First-principles data

1. substitutional Co at a site 0.7 Å below the Ru(10-10) surface: BEEF-vdW on rescaled rev-vdW-DF2 geometries (remark: the same calculation in rev-vdW-DF2 missed its lab check on pure metals; its moment differs between functionals, so its structure may too; reference state: its moment differs between functionals, so its structure may too; reference state: a lower magnetic state may have been missed) segregation energy (from the like site 4.6 Å deep, negative if this site is favored) -0.24 eV
2. OH-terminated α-cristobalite SiO2(101) with 4.9 single Si-OH groups per nm², band of the antisymmetric Mo-Cl stretch of Cl bonded to Mo (one mode per cell) at the reacting site after the step O-H* + MoCl5 → O-MoCl4* + HCl, lateral cell size 1.6 nm²: GGA-PBEsol (remark: not checked against measurements; the product may have lower forms; less sure, as it couples to atoms that were held) infrared intensity (per cell, field normal to the surface) 0.1 km/mol
3. antimony-doped diamond (Fd-3m, 3.12% of C sites substituted, 5.5×10²¹ cm⁻³), periodic dopants in the neutral charge state, lattice vectors of the r2SCAN-relaxed undoped host, spin-orbit effects omitted: LAK on r2SCAN geometries (remark: not checked against measurements) shift of the valence band edge on doping (aligned at the host's cores) 0.307 eV, spectral weight kept by the valence band edge 80 %, share of the valence band edge on Sb 14 %, shift of the conduction band edge on doping (aligned at the host's cores) -0.303 eV, spectral weight kept by the conduction band edge 90 %, share of the conduction band edge on Sb 19 %
4. Pca2₁ HfO2 with 12.5% Sc on cation sites, compensated by vacancies on 3.12% of O sites, (111) thin film, in-plane biaxial strain +2%, one Hf28Sc4O62 quasirandom supercell, homogeneous ferroelectric switching along the Pbcm path in which O²⁻ penetrates the cation planes: DFT-LDA (remark: the same calculation in r2SCAN+rVV10 missed its lab check; real films switch at far lower fields) intrinsic coercive field from the path's steepest slope (forward) 18.7 MV/cm, intrinsic coercive field from the path's steepest slope (backward) 19.5 MV/cm
5. Mo(110)-(2×1)-O, 0.5 ML O in threefold hollow sites, one impact of a neutral 50 eV Ar atom, incident at 30° from the normal, on a line that passes 0.18 Å from Mo at the top and 1.82 Å from O 1.1 Å above the top, slab at 0 K: PBEsol on r2SCAN geometries (remark: not checked against measurements; one trajectory, not a mean) lasting energy change (of the relaxed slab and whatever left it, at rest, over the untouched slab and the free projectile) 0.34 eV
6. amorphous InGaO_x (In/Ga = 1/5), O atom (bonded to 3 Ga; 3.52 Å from the defect) at an O vacancy (charge 0; the missing O was bonded to 1 In and 2 Ga; nearest metals In at 1.8 Å, Ga at 1.8 Å, Ga at 3.0 Å, Ga at 3.1 Å and Ga at 3.5 Å): r²SCAN (remark: not checked against measurements; a learned potential made the glass; with the core hole its sign may differ) initial-state O 1s binding-energy shift (relative to its element's mean in the defect-free film) 0.45 eV, initial-state O 1s binding-energy shift (relative to the same atom without the defect) -0.18 eV
7. dissociation of adsorbed CH2N(CH2)CH2CH2N into CH2CH2N(CH2)CH2* and N* on Al-terminated Ni2Al3(10-11): RPBE//rev-vdW-DF2 (remark: not checked against measurements) reaction energy (each species adsorbed separately) -0.81 eV
8. a free-standing (011) film of 8 cation layers cut from polar orthorhombic (Pca21) HfO2, polar axis c, with 1 NH3 taken up on each face per 37 Å² cell: one-shot HSE06 on r2SCAN+rVV10 orbitals and geometries (remark: not checked against measurements; includes the effect of the field from its faces' net charge; the bare film is only metastable; it may have no barrier to the lower form; only metastable) energy change from the bare film (per NH3 taken up, negative if favorable) -1.246 eV
9. zinc-blende indium(III) phosphide, In-on-P antisite defect (InP), lowest formation energy configuration for each q: DD-r2SCAN (remark: the spin is unsure) relaxation volume (charge 0) 18.6 Å³, slope of the formation energy with tensile biaxial strain in the (001) plane (charge 0, minimum over orientations) -100 meV/%, slope of the formation energy with tensile biaxial strain in the (001) plane (charge 0, maximum over orientations) -63 meV/%, slope of the formation energy with tensile strain under uniaxial stress along [110] (charge 0, minimum over orientations) -80 meV/%, slope of the formation energy with tensile strain under uniaxial stress along [110] (charge 0, maximum over orientations) -19 meV/%
10. (0001)-oriented α-Al2O3 with a hydroxylated surface (15.3 bridging OH sites/nm²), band of the symmetric Si-O stretch of O bonded to C and Si (mixed with the skeletal bend at Si bonded to C and three O; the higher in wavenumber of 2 such; one mode per cell) at the reacting site after the step O-H* + SiPh(OMe)3 → O-SiPh(OMe)2* + MeOH, lateral cell size 1.4 nm²: r2SCAN+rVV10 (remark: the product may have lower forms) mean length of the stretching bonds 1.653 Å, Cartesian force constant between the bond's two atoms (along the bond) 21.7 eV/Å², share of the named motion in the band 34 %
11. hafnium mononitride [Fm-3m], unsupported (100) film with a thickness of 2.25 nm, made, number of atomic layers N = 10: r²SCAN density of states at the Fermi level 0.293 states/(eV atom)
12. BCl(NC4H8) + Cl⁻ channel of DEA to gaseous BCl2(NC4H8), ligand: pyrrolidino: PBE0-D3(BJ)//ωB97X-D3(BJ) (remark: not checked against measurements) thermochemical threshold energy at 0 K 1.61 eV